Calculated properties

## tetragonal Ni5Fe4 (No. 139)
MACE-MPA-0 (machine-learned potential) results
ΔHf: -0.04 eV per atom

## orthorhombic Ir7Nb5 (No. 25), +3.6% biaxial strain in (001), no Poisson relaxation
MS-PBEl results
electronic density of states near the Fermi level (within about 0.4 eV): 0.866 states/eV per atom